Calculated properties

At the rev-vdW-DF2 level, the band of the bend of OH bonded to Si (mixed with the Si-O stretch of OH bonded to Si; the lower in wavenumber of 2 such; one mode per cell) at the reacting site before the step O-H* + O-SiH3* → (O)2SiH2* + H2 (earlier: SiH3(NiPr2) binds at O-H and loses NiPr2 as HNiPr2) on amorphous SiO2 slab bearing 4.1 OH per square nanometer of surface (1.5 nm² surface cell) (remark: such values missed their lab check in r2SCAN+rVV10; one small patch, and a learned potential made the glass) shows a harmonic wavenumber of 966 cm-1.

At the HSE06 ΔSCF on r²SCAN+rVV10 geometries level, a C atom (in a molecule with no bond to the surface; bonded to 2 H, N and C) of intact adsorbed (3-aminopropyl)triethoxysilane on hydroxylated alpha-phase Al2O3 (0001) with 15.3 × 10¹⁴ bridging OH groups per cm² (adsorption density 0.73 nm⁻²) (remark: not checked against measurements) shows a core-level C 1s binding-energy shift (relative to C bonded to 2 H, N and C in gaseous APTES) of -0.26 eV.

At the r²SCAN+rVV10 on rescaled r²SCAN geometries level, Br at an interstitial site (Br_i) in NTa (P-62m) (host N forced off its site and replaced there by Br, exposed to 1 bar Br2 gas, compound formation suppressed) (remark: not checked against measurements; the small cell strains the interstitial, raising its energy) shows a log₁₀ solubility of Br (Br/host atomic ratio) at 100 °C of -126.4, a log₁₀ solubility of Br (Br/host atomic ratio) at 400 °C of -72.5 and a log₁₀ solubility of Br (Br/host atomic ratio) at 800 °C of -47.4.

At the r²SCAN level, B at the coincidence-site interface formed by Ir(111) and wurtzite-type AlN(000-1) with N termination (one solute atom per 0.77 nm², with AlN strained 1% and 1% to fit a 4:3 surface-cell match at 30° rotation) (remark: not checked against measurements; an idealized interface, with no sites tried inside the AlN; the fracture surfaces are metastable; includes a transfer of charge that parted faces wouldn't have) shows a free-surface segregation energy from an interstitial site in bulk Ir (negative if bound), solute on the AlN fracture surface of -3.95 eV.

At the TASK on r²SCAN geometries level, C-doped BAs (F-43m, 3.12% of B sites substituted, 1.1×10²¹ cm⁻³) (periodic dopants in charge state q = 0, undoped lattice parameters from r2SCAN, w/o SOC) (remark: not checked against measurements; its carriers are neither clearly free nor bound) shows a shift of the valence band maximum on doping, referenced to the host atomic cores of -0.073 eV, a spectral weight retained by the valence band edge of 99 %, a fraction of the valence band edge state on carbon of 1.5 %, a conduction-band shift ΔE_c relative to the undoped crystal, aligned at the host cores of -0.145 eV, a retained spectral weight at the conduction band minimum (CBM) of 89 % and a C-projected weight of the conduction-band edge of 6.4 %.

According to rev-vdW-DF2//r²SCAN+rVV10, the reaction O-H* + SiH3(NiPr2) → O-SiH3* + HNiPr2 (first ligand exchange) on hydroxylated monoclinic ZrO2(-111) with 2.3 singly coordinated (terminal) OH, 2.3 bridging OH and 2.3 H2O per nm² (1.33 nm² supercell) (remark: r2SCAN+rVV10 missed its lab check on barriers; other bonds change too) has an E_a from the adsorbed state of 0.07 eV, a transition state energy with respect to the isolated reactants of -0.72 eV and an activation energy of the reverse reaction starting from the adsorbed products of 0.40 eV.

According to r²SCAN+rVV10, the ligand transfer F* + SiH2Cl2 → Cl* + SiH2FCl, which hands Cl to a top Ga atom (originally bonded to 3 F and 2 O) on fluorinated β-Ga2O3(010) with 11.6 F/nm² (1.37 nm² supercell) (remark: the surface is metastable, as it has a lower form) has a Bader charge on the reacting Ga atom in the transition state of 2.03 e, a Bader charge on the reacting F atom in the transition state of -0.85 e, a Bader charge on the reacting Si atom in the transition state of 2.93 e and a Bader charge on the reacting Cl atom in the transition state of -0.58 e.

According to HISS, substitutional In on an Hf site near the amorphous HfO2/amorphous InGa3Zn2O8 interface (distance to interface 1 = 1.8 Å, in a-HfO2, O coordination number 6) (remark: one site in one model; a metastable level in HSE06; involves a charge at which the stack's own anions bond to each other; the same calculation in HSE06 missed its lab check) has an E_t − E_v (+1/0), a-InGa3Zn2O8 of 2.59 eV.

According to r²SCAN, interstitial Na in amorphous Ta4N5 (relaxed from the largest voids, site-averaged) (remark: not checked against measurements; a learned potential made the glass; the glass settled further at some sites; an estimate, as the glass settled further at some sites) has a solution energy relative to bulk Na of 0.15 eV.

According to r²SCAN+rVV10, the reaction Ge-H* + TiCl4 → Ge-TiCl3* + HCl (ligand exchange on a hydrogen-ended surface) on Ge(111), with one H on each top Ge atom (1.25 nm² cell) has a zero-point correction to E_a from the adsorbed state of -0.07 eV, a ΔZPE of the transition state relative to the separated reactants of -0.06 eV, a ZPE(adsorbed state before reaction) − ZPE(separated reactants) of 0.01 eV and a ΔZPE of reaction (separated reactants → separated products) of -0.04 eV.

At the optB88-vdW//rev-vdW-DF2 level, C2H4(ads) on Rh(100) (supercell area of 1.16 nm²) shows a ΔE_ads per adsorbate (mean, 0.9 nm^-2, negative = exothermic) of -1.40 eV, a ΔE_ads per adsorbate (mean, 1.7 nm^-2, negative = exothermic) of -1.39 eV, a ΔE_ads per adsorbate (mean, 2.6 nm^-2, negative = exothermic) of -1.38 eV, a ΔE_ads per adsorbate (mean, 3.4 nm^-2, negative = exothermic) of -1.37 eV, a ΔE_ads per adsorbate (mean, 4.3 nm^-2, negative = exothermic) of -1.35 eV and a ΔE_ads per adsorbate (mean, 5.2 nm^-2, negative = exothermic) of -1.26 eV.

According to r²SCAN with semicore states, an O atom (bonded to 2 In and 1 Ga at 1.84 to 2.11 Å) in amorphous In-Ga-Zn oxide (In:Ga:Zn = 3:2:1) (defect-free, quenched sample 5) (remark: such values missed their lab check; a learned potential made the glass) has a C_Q (e²qQ/h) of ¹⁷O of 5.15 MHz.

According to optB86b-vdW on r²SCAN geometries, Nb diffusing by the vacancy mechanism in Si2Zr (Cmcm) (replacing Zr, paired with a vacancy on the Zr sublattice, axis lengths c < a < b) (remark: not checked against measurements) has an E_b(solute–vacancy), with E_b > 0 for attraction of 0.24 eV.

According to GGA-PBEsol, the band of the bend of CH bonded to two C (mixed with the C-C stretch of CH bonded to two C; the 3rd highest in wavenumber of 7 such; 2 modes per cell) at the reacting site after the step Si-H* + CoCp2 → Si-C5H5* + CoH(C5H5) on H-passivated Si(100)-2×1 surface made up of H–Si–Si–H dimers (1.2 nm² surface cell) (remark: not checked against measurements; the product may have lower forms; rough, from few k-points) has an I_IR per cell (in-plane, x + y) of 26 km/mol.

According to r²SCAN+rVV10, a single P atom on a freestanding 1H-WS2 monolayer with one S vacancy in the top surface (at the penetration transition state) (remark: bonds of the sheet break open; new bonds form within the sheet; a lower path may be missing) has an ω_max of the guest (harmonic, fixed sheet) of 599 cm-1, a 2nd highest guest harmonic frequency in the rigid-sheet approximation of 336 cm-1 and a 3rd highest guest harmonic frequency in the rigid-membrane approximation of 239 cm-1.

According to r²SCAN+rVV10 on rev-vdW-DF2 geometries, an ordered monolayer of the amine C18H39N (R-NH2 → RNH2*, R = octadecyl) on clean Ni(111) (molecules packed at 4.81 per nm², 1 to a cell) (remark: not checked against measurements) has a ΔE_rxn per molecule (vs uncoated surface + gas, negative if favourable) of -2.35 eV and a work function of the surface without the monolayer of 5.01 eV.

At the optB88-vdW//rev-vdW-DF2 level, c-[CCHCHCHCHCH]* → CHCHCHCHCCH* on Cu(111) (remark: not checked against measurements) shows a reaction energy with each species adsorbed separately of 1.86 eV.

According to HSE, Hf on Al's site next to Sr on La's site in rhombohedral LaAlO3 (R-3c) (in its lowest form at each charge) (remark: rough, as the host's stress is far from linear; the supercell may bias an open shell's anisotropy; not checked against measurements) has a P_min (q = +1, E_F at VBM), lowest principal value of the elastic dipole tensor P_ij (P > 0 for expansion) of 17.4 eV, an intermediate principal value of the elastic dipole tensor (positive = expansive) for charge state +1, Fermi level at the VBM of 21.0 eV and a maximum principal elastic dipole, charge +1, E_F − E_VBM = 0 (positive for expansion) of 23.8 eV.

According to r²SCAN, an In atom (bonded to 6 O; 3.93 Å from the defect) at an O vacancy (charge 0; the missing O was bonded to 3 In; nearest metals In at 1.7 Å, In at 2.1 Å, In at 3.4 Å, In at 3.6 Å and In at 3.8 Å) in amorphous indium zinc oxide with an atomic In:Zn ratio of 2:1 (remark: not checked against measurements; a learned potential made the glass; it may ionize in a larger cell; with the core hole its sign may differ) has an initial-state ΔBE(In 1s) vs. the In mean in the defect-free film of -0.09 eV and a ΔE_B(In 1s, initial state) with respect to the same site in the defect-free cell of 0.07 eV.

According to r²SCAN + harmonic transition-state theory, O migration by the interstitial mechanism in TaSi2 (P6222) (in the fastest direction, within the (001) plane, under 1 bar of O2, as if the solution stayed dilute and no compound formed) (remark: not checked against measurements; reaching this path from the most stable site may cost more) has a log10 P (permeability in atoms/m/s, T = 100 °C) of 11.8, a log10 P (permeability in atoms/m/s, T = 400 °C) of 14.3 and a log10 P (permeability in atoms/m/s, T = 800 °C) of 15.5.

According to optB88-vdW//rev-vdW-DF2, the reaction AlCl3* → AlCl2* + Cl* on Al/Sc-terminated Al3Sc(111) precovered with 7.7 Br per nm² (1.16 nm² cell) (remark: the same calculation in rev-vdW-DF2 missed its lab check on clean surfaces' barriers; the saddle has no imaginary mode on a rigid slab) has a reaction barrier measured from the adsorbed reactant of 1.31 eV and a transition-state energy relative to the gas-phase reactant of 0.57 eV.

At the r²SCAN+rVV10 level, one Nb atom on free-standing monolayer 1T-PtS2 with two S vacancies, one in each face and as close as they can be (remark: not checked against measurements; may not be converged; the empty opening is metastable; at its deepest site the atom has taken the place of one Pt, which it pushed off; a lower state that displaces an atom of the sheet isn't counted) shows a through-plane migration barrier across the sheet from the deepest site of 1.56 eV.

At the CCSD(T)//ωB97X-D3(BJ) level, the gas-phase dissociative ionization e⁻ + GaCpCl2 → GaCpCl⁺ + Cl + 2 e⁻ (remark: not checked against measurements) shows a 0 K thermochemical threshold energy of 10.63 eV.

According to rev-vdW-DF2//r²SCAN+rVV10, the reaction PH3(g) + Cl* → PH2* + HCl(g) (exchange with a surface group; the molecule's H atom bonds to the surface group's Cl atom, and the rest of the molecule stays on the surface) at a surface In atom at the trench's edge on otherwise adsorbate-free β2(2×4) InAs(001) (neighbouring As atom carrying H, lateral cell area 2.96 nm²) (remark: not checked against measurements; the saddle may be that of another motion) has an E_a from the adsorbed state of 1.18 eV, a transition state energy with respect to the isolated reactants of 0.52 eV, an activation energy of the reverse reaction starting from the adsorbed products of 0.01 eV and a max(E_j − E_i) over all states i and later states j of the reaction path, including the desorbed state of 1.69 eV.

According to r²SCAN-D4//ωB97X-D3(BJ), the gas-phase ligand-exchange reaction RuOF4 + Al(CH3)2Cl → RuOClF3 + Al(CH3)2F (remark: not checked against measurements) has a relative enthalpy ΔH of the singlet TS in step 2 of 2 at 298 K (separated reactants as zero) of -89.3 kJ/mol.

According to HISS, substitutional N on an O site with added H near the amorphous HfO2/amorphous In2O3 interface (5.5 Å into the a-In2O3 from interface 1) (remark: one site in one model; one charge is only metastable; the glass itself may hold the carrier; the passivant doesn't stay bonded at the defect; includes a wider rearrangement of the stack; an unsure charge correction; the same calculation in HSE06 missed its lab check) has an E_t − E_v (+4/+2), a-In2O3 of 3.32 eV.

According to RPBE//rev-vdW-DF2, the reaction Ir(C2H4)2(Cp)* → Ir(C2H4)2* + (Cp)* on Ir(100) (remark: DFT didn't follow the whole path) has a reaction barrier measured from the adsorbed reactant of 0.18 eV and a transition-state energy relative to the gas-phase reactant of 0.27 eV.

At the HSE level, a Ti atom occupying a Hf lattice site paired with a F atom occupying an O lattice site (TiHf–FO) in ordered Hf0.5Zr0.5O2 (Pc) (polar orthorhombic phase, Hf and Zr in alternate (001) planes, charge -1, spin 1, on the O site with 2 Hf and 1 Zr at a mean 2.11 Å, about C1 symmetry, nucleus: Ti with 6 O at 2.16 to 2.40 Å and 1 F at 2.19 Å, part of the defect and with the most spin) (remark: not checked against measurements) shows a C_Q(⁴⁷Ti) of -24.0 MHz and a η of 0.07.

According to rev-vdW-DF2, the reaction Ni(CH2CHCH2)(Cp)* → Ni(Cp)* + CH2CHCH2* on Ni/Si-terminated NiSi(111) precovered with 4.3 I per nm² (supercell area of 1.16 nm²) (remark: the layer rearranges into a higher form than its reference, and a lower one may exist) has a TS Ni···C distance (bond cleavage) of 2.52 Å, a TS imaginary mode frequency with a frozen slab (absolute value) of 68 cm-1, a Bader charge on the adsorbate in the transition state (net) of -0.35 e and a zero-point energy correction to the forward activation energy of -0.04 eV.

According to HSE06 on r²SCAN geometries, an O atom (bonded to 3 In and 1 Zn; 3.31 Å from the defect) at an O vacancy holding two H (charge 0; as two H on metals; the missing O was bonded to 2 In and 2 Zn; nearest metals Zn at 2.0 Å, In at 2.1 Å, Zn at 2.5 Å, In at 2.7 Å and In at 3.4 Å) in amorphous indium zinc oxide with an atomic In:Zn ratio of 1:1 (remark: such values missed their lab check; a learned potential made the glass; the structure isn't a minimum in HSE06) has a C_Q (e²qQ/h) of ¹⁷O of -2.23 MHz.

According to rev-vdW-DF2, the band of the symmetric Mo-O stretch of O bonded to Mo (one mode per cell) at the reacting site after the step O-H* + MoO2Cl2 → O-MoO2Cl* + HCl on amorphous InGaZnO4 with 6.9 OH per nm² (1.2 nm² cell) (remark: such values missed their lab check in r2SCAN+rVV10; one small patch, and a learned potential made the glass; the product may have lower forms) has a harmonic wavenumber of 961 cm-1.

At the HSE level, an In atom occupying a Hf lattice site paired with a C atom occupying an O lattice site (InHf–CO) in monoclinic HfO2 (charge 0, spin 1/2, on the O site with 3 Hf at a mean 2.08 Å, about C1 symmetry, nucleus: O with 3 Hf at 2.05 to 2.10 Å, 2.82 Å from the atom with the most spin) shows a smallest-magnitude principal value of the ¹⁷O hyperfine tensor of -5.17 MHz, an oxygen-17 hyperfine interaction tensor eigenvalue with the middle absolute value of -5.23 MHz, a largest-magnitude principal value of the ¹⁷O hyperfine tensor of -15.8 MHz and a core correction A_1c to the ¹⁷O Fermi-contact hyperfine coupling of 2.67 MHz.